{"formula": "SiO2", "sg": "C2", "case": "-3% uniaxial strain along [010]", "measured": "SiO2 (amorphous): electron mass 0.5 m_e (film, tunnelling effective mass, thermally grown thin oxide, Fowler-Nordheim tunnelling)", "xc": "PBE+D3(BJ)", "conduction-band effective mass [m_e]": 0.58}
{"formula": "Mo2PtNi", "sg": "Pmmm", "case": "on the lattice of Fe2PtNi", "xc": "LDA (VWN)", "density of electronic states g(E) within roughly 0.2 eV on either side of the Fermi level [states/eV per atom]": 0.802, "Fermi velocity averaged over the Fermi surface [10⁵ m/s]": 3.637}
{"formula": "MgMnSeTe", "sg": "Pm", "case": "+1% uniaxial strain along [001]", "xc": "GGA-PBEsol", "longest Te bond length in the first coordination shell [angstrom]": 2.955, "average transverse strain [%]": -0.264}
{"formula": "Sn5C3", "sg": "P-43m", "xc": "PET-MAD-S 1.6 (machine-learned potential)", "average volume per atom [Å³ per atom]": 20.2}
{"formula": "NbVWO8", "sg": "Cm", "xc": "GGA-PBEsol", "conduction-band effective mass [m_e]": 0.74}
{"formula": "V2SiGe", "sg": "Pmmm", "xc": "WC", "calculated bandgap [eV]": 0.00}
{"formula": "InGaSSe", "case": "atomically thin sheet, +1.5% biaxial strain in its plane", "xc": "GGA-PBEsol", "remark": "without LO-TO splitting", "highest phonon wavenumber at q = 0 (without LO–TO splitting) [1/cm]": 298}
{"formula": "delafossite CuInO2", "case": "+1.6% biaxial strain in the (11-20) plane", "measured": "unstrained CuInO2 (delafossite, R-3m): a = 3.292, c = 17.388 Å", "xc": "GGA-PBEsol", "lattice constant c [angstrom]": 17.58, "density [g/cc]": 6.280, "mean nearest-neighbour distance [angstrom]": 1.931, "distance from indium to the closest atom in its first coordination shell [angstrom]": 2.190, "longest In bond length in the first coordination shell [angstrom]": 2.217, "strain perpendicular to the (11-20) plane [%]": -1.570}
{"formula": "MnNiAs2", "sg": "P-3m1", "case": "-2.4% biaxial strain in the (0001) plane", "xc": "MACE-MPA-0 (machine-learned potential)", "remark": "not the ground state", "ΔE vs. the undeformed cell [meV atom⁻¹]": 10.44, "avg. in-plane stress (+ = tension) [GPa]": -3.916}
{"formula": "Ga4SbAs3", "sg": "P-43m", "case": "on the lattice of In4SbAs3", "measured": "GaAs0.75Sb0.25 (alloy, F-43m): band gap 1.08 eV (film, 300 K, photoemission)", "xc": "GGA-PBE", "calculated bandgap [eV]": 0.00}
{"formula": "SiC", "sg": "P3m1", "case": "+3% biaxial strain in the (10-10) plane", "xc": "PET-OMAD-S (machine-learned potential)", "ΔE vs. the undeformed cell [meV atom⁻¹]": 28.53, "avg. in-plane stress (+ = tension) [GPa]": 14.13}
{"formula": "Zn2HfSnO6", "sg": "R3", "xc": "optB88-vdW", "remark": "doubtful", "hole effective mass (harmonic mean over directions) [m_e]": 4.325}
{"formula": "NbTi2Si6", "sg": "C222", "xc": "GGA-PBE", "average volume per atom [Å³ per atom]": 14.4}
{"formula": "MoSTe", "sg": "R3m", "xc": "PBE+D3(BJ)", "calculated bandgap [eV]": 0.34}
{"formula": "Cd4SeTe3", "sg": "Cm", "case": "+1.2% biaxial strain in the (100) plane", "xc": "r2SCAN meta-GGA", "longest Te bond length in the first coordination shell [angstrom]": 2.872, "strain perpendicular to the (100) plane [%]": -0.954}
{"formula": "AgCuIn2", "sg": "Pmm2", "xc": "PET-MAD-S 1.6 (machine-learned potential)", "E_f [eV atom⁻¹]": 0.08}